CuAu-ordered Ga0.5Al0.5N by PBE (remark: doubtful: it includes the strain energy of another functional's geometry) => relative energy vs. the Pmn21 polymorph 9.81 meV/atom